Computed values

According to the study of adsorption in HSE06+D4 (starting from r2SCAN's structures), the (001) surface of CuAg5 [P4/mmm] (remark: on one of two sides that nearly tie) has an adsorption energy E_ads of COOH calculated using HSE06 with the D4 dispersion correction of -0.17 eV, a COOH adsorption energy minus HCOO adsorption energy using HSE06 with Grimme's D4 dispersion correction of 1.00 eV and an adsorption energy E_ads of HCOO calculated using HSE06 with the D4 dispersion correction of -1.17 eV.